Simulation summary

1. HfZr3O8 (P-4m2, No. 115), (001) in-plane biaxial strain of -2.4%: PBE energy difference ΔE with respect to the unstrained lattice 23.31 meV atom⁻¹, mean biaxial stress (tension positive) -14.17 GPa
2. Zr4CP4 (I4/mmm, No. 139), (001) in-plane biaxial strain of +1.5%: PBEsol energy difference ΔE with respect to the unstrained lattice 5.717 meV atom⁻¹, mean biaxial stress (tension positive) 2.571 GPa
3. Ge2SiN4 (P21/m, No. 11), -2.4% biaxial strain in (010), no Poisson relaxation: SevenNet-l3i5+D3(BJ) (machine-learned potential) energy difference ΔE with respect to the unstrained lattice 20.28 meV atom⁻¹, mean biaxial stress (tension positive) -12.02 GPa
4. Pb2P2O7 (P21/c, No. 14), (001) in-plane biaxial strain of +1.5%: MACE-MPA-0 (machine-learned potential) energy difference ΔE with respect to the unstrained lattice 1.174 meV atom⁻¹, mean biaxial stress (tension positive) 0.714 GPa
5. 2H-SiC (P63mc, No. 186), shear strain of +3.38% between the [0001] and [1-100] directions: PBEsol energy difference ΔE with respect to the unstrained lattice 5.529 meV atom⁻¹, shear stress 5.064 GPa
6. Pd2GeSi (P21, No. 4), (001) in-plane biaxial strain of +1.6%: PET-OMAD-S (machine-learned potential) energy difference ΔE with respect to the unstrained lattice 3.190 meV atom⁻¹, mean biaxial stress (tension positive) 2.221 GPa
7. KCd4P3 (R-3m, No. 166), (0001) in-plane biaxial strain of -1.5%: PBEsol+D3(BJ) energy difference ΔE with respect to the unstrained lattice 4.214 meV atom⁻¹, mean biaxial stress (tension positive) -2.066 GPa
8. MgCdSSe (P3m1), -2.4% biaxial strain in the (10-10) plane: PET-OMAD-S (machine-learned potential) energy difference ΔE with respect to the unstrained lattice 6.061 meV atom⁻¹, mean biaxial stress (tension positive) -1.612 GPa
9. Fe2CoPdNi4 (C2/m, No. 12), uniaxial [010] strain of -1.5%: MACE-MPA-0 (machine-learned potential) energy difference ΔE with respect to the unstrained lattice 1.305 meV atom⁻¹, applied uniaxial stress (σ > 0 for tension) -2.320 GPa
10. Bi2Sb4Se2Te7 (Cm, No. 8), (100) in-plane biaxial strain of -3%: PBE+D3(BJ) energy difference ΔE with respect to the unstrained lattice 15.72 meV atom⁻¹, mean biaxial stress (tension positive) -2.848 GPa
11. Cd2PI (R3m, No. 160), (0001) in-plane biaxial strain of -1.5%: PET-OMat-S+D3(BJ) (machine-learned potential) energy difference ΔE with respect to the unstrained lattice 4.258 meV atom⁻¹, mean biaxial stress (tension positive) -1.488 GPa
12. TiMo7 (C2/m, No. 12), uniaxial [001] strain of -1%: PET-OMAD-S (machine-learned potential) energy difference ΔE with respect to the unstrained lattice 0.818 meV atom⁻¹, applied uniaxial stress (σ > 0 for tension) -1.835 GPa